At the HSE06 hybrid DFT level, a neutral O-site vacancy (next to 1 Al, 1 Mn and 1 W) in orthorhombic Al₂MnO₈W [Cmmm] (48-atom cell, chemical potentials of the pure elements) (remark: doubtful: it includes the strain energy of another functional's geometry) shows an E_f of 2.33 eV.
According to DFT (PBEsol), a neutral Si antisite on the Pd site in orthorhombic HfPdSi [Pnma] (24-atom cell, chemical potentials of the pure elements) has an E_f of 1.78 eV.
According to WC, a neutral Cd vacancy (site 3 of 3) in Cd3Zn3S4Te2 [Cm] (36-atom cell, from the pure elements) (remark: doubtful: it includes the strain energy of another functional's geometry) has an E_f of 2.94 eV.
At the HSE06 hybrid DFT level, a neutral Na-site vacancy in trigonal IrNaS₂ [P3̄m1] (36-atom cell, chemical potentials of the pure elements) (remark: doubtful: it includes the strain energy of another functional's geometry) shows an E_f of 2.46 eV.
According to MACE-MPA-0+D3(BJ) (machine-learned potential), a neutral Al-site vacancy in orthorhombic AlGa₃Sb₄ [Amm2] (32-atom cell, chemical potentials of the pure elements) has an E_f of 1.37 eV.
At the r2SCAN+D3(BJ) level, a neutral In-site vacancy (site 2 of 2) in monoclinic GaIn₂N₈Sc₅ [Cm] (32-atom cell, chemical potentials of the pure elements) (remark: doubtful: it includes the strain energy of another functional's geometry) shows an E_f of 6.07 eV.
At the AM05 level, a neutral P antisite on the As site in trigonal AsIn₄P₃ [P3m1] (32-atom cell, chemical potentials of the pure elements) (remark: doubtful: it includes the strain energy of another functional's geometry) shows an E_f of -0.03 eV.
According to DFT-LDA, a neutral O-site vacancy (site 1 of 2) in rhombohedral Li₂O₆PdTe [R3] (40-atom cell, chemical potentials of the pure elements) (remark: doubtful: it includes the strain energy of another functional's geometry) has an E_f of 2.81 eV.
According to DFT (PBEsol), a neutral Ir antisite on the Sc site in trigonal Ga₃Ir₂Sc₃ [P31m] (24-atom cell, chemical potentials of the pure elements) has an E_f of 1.39 eV.
According to PET-OMat-S (machine-learned potential), a neutral Pd-site vacancy in monoclinic Pd₂S₄U [C2/c] (28-atom cell, chemical potentials of the pure elements) has an E_f of 0.77 eV.
According to HSE06 hybrid DFT, a neutral As-site vacancy (next to 4 In) in tetragonal As₅GaIn₄ [I4̄] (40-atom cell, chemical potentials of the pure elements) (remark: doubtful: it includes the strain energy of another functional's geometry) has an E_f of 3.05 eV.
At the r2SCAN+SOC level, a neutral Te-on-Ti antisite in ZrTiAs2Te2 [Imm2] (30-atom cell, from the pure elements) (remark: doubtful: it includes the strain energy of another functional's geometry) shows an E_f of 4.77 eV.
According to r2SCAN meta-GGA, a neutral Ti-site vacancy in tetragonal Ir₂Mo₅Ti [P4̄m2] (32-atom cell, chemical potentials of the pure elements) has an E_f of 3.46 eV.
At the DFT (PBEsol) level, a neutral Al-site vacancy (next to 10 Al and 2 Ti) in monoclinic Al₆Ti [C2/m] (in the titanium-rich limit, using a cell of 56 atoms) shows an E_f of 1.32 eV.
According to r2SCAN meta-GGA, a neutral native K interstitial in hexagonal dipotassium diselenide [P6̄2m] (in the potassium-rich limit, using a cell of 36 atoms) has an E_f of -0.52 eV.
At the vdW-DF-cx level, a neutral Sn vacancy (next to 6 Sn and 6 Ti) in TiNbCSn [P-6m2] (32-atom cell, from the pure elements) (remark: doubtful: it includes the strain energy of another functional's geometry) shows an E_f of 2.17 eV.
According to PET-OMat-S (machine-learned potential), a neutral Mg vacancy in MgVRuCo [F-43m] (32-atom cell, from the pure elements) has an E_f of 1.92 eV.
At the DFT (PBEsol) level, a neutral Si-site vacancy (site 2 of 6) in monoclinic Si₆Sn [C2/m] (in the tin-rich limit, using a cell of 42 atoms) (remark: doubtful) shows an E_f of 2.66 eV.
At the HSE06 hybrid DFT level, a neutral Nb-site vacancy in orthorhombic Co₅NbRuW [Pmm2] (32-atom cell, chemical potentials of the pure elements) (remark: doubtful: it includes the strain energy of another functional's geometry) shows an E_f of 4.79 eV.
According to DFT (PBEsol), a neutral Br vacancy in CsCdCl2Br [P4/mmm] (40-atom cell, from the pure elements) (remark: doubtful) has an E_f of 2.21 eV.
According to r2SCAN+rVV10, a neutral Co-site vacancy in rhombohedral Co₃CuNb₂ [R3̄m] (24-atom cell, chemical potentials of the pure elements) (remark: doubtful: it includes the strain energy of another functional's geometry) has an E_f of 0.36 eV.
According to r2SCAN+D3(BJ), a neutral Ge-site vacancy in tetragonal GeO₄Ti [I4₁md] (48-atom cell, chemical potentials of the pure elements) has an E_f of 11.52 eV.
According to SevenNet-l3i5 (machine-learned potential), a neutral Si-site vacancy (11-fold site) in monoclinic Pt₃Si₄Zr₂ [P2₁/c] (36-atom cell, chemical potentials of the pure elements) has an E_f of 0.82 eV.
According to PET-OMAD-S (machine-learned potential), a neutral Pd-site vacancy (site 4 of 4) in tetragonal Hf₂MgPd₉ [P4/mmm] (24-atom cell, chemical potentials of the pure elements) has an E_f of 1.83 eV.
According to r2SCAN+rVV10, a neutral Nb-site vacancy in trigonal NbS₈Ta₂W [P3m1] (48-atom cell, chemical potentials of the pure elements) has an E_f of 6.05 eV.
According to r2SCAN+D3(BJ)-ATM, a neutral Ga-on-As antisite (site 3 of 5) in Ga7PAs5Sb [Cm] (42-atom cell, from the pure elements) (remark: doubtful) has an E_f of 2.23 eV.
At the r2SCAN meta-GGA level, a neutral Zr antisite on the Al site in tetragonal AlAu₂Zr₃ [I4₁/amd] (48-atom cell, chemical potentials of the pure elements) shows an E_f of 1.64 eV.
According to vdW-DF-cx, a neutral Pd antisite on the Au site in orthorhombic AuPd₄ [Immm] (in the palladium-rich limit, using a cell of 35 atoms) (remark: doubtful: it includes the strain energy of another functional's geometry) has an E_f of 0.14 eV.
At the r2SCAN meta-GGA level, a neutral Po-site vacancy in tetragonal LiNaPo [P4/nmm] (24-atom cell, chemical potentials of the pure elements) shows an E_f of 3.83 eV.
According to PET-OMAD-S (machine-learned potential), a neutral S-site vacancy (site 5 of 7) in trigonal S₇SeSn₃Ta [P3m1] (36-atom cell, chemical potentials of the pure elements) (remark: doubtful: it includes the strain energy of another functional's geometry) has an E_f of 1.54 eV.
At the DFT (PBEsol) level, a neutral I antisite on the As site in tetragonal AsCd₄ISe₂ [I4̄2m] (32-atom cell, chemical potentials of the pure elements) shows an E_f of 1.02 eV.
According to DFT (PBEsol), a neutral native Zn interstitial in trigonal Cd₅S₅TeZn [P3m1] (36-atom cell, chemical potentials of the pure elements) has an E_f of 1.49 eV.